DFT results

Ag5 Pt3 [#65], +4.5% shear strain between [100] and [010] by DFT-PBEsol → computed VBM–CBM gap 0.0 eV
Nb1 Si4 Ti2 V1 [#47] by TPSS → computed VBM–CBM gap 0.0 eV